Simulation summary

[r2SCAN] alpha-SrSiO3, neutral Vac(Sr) center, Wyckoff position 4c at (0.25, 0.25, 0), Sr-rich limit: ΔE_f without atomic relaxation = 12.23 eV, Δμ_tot = 2 μB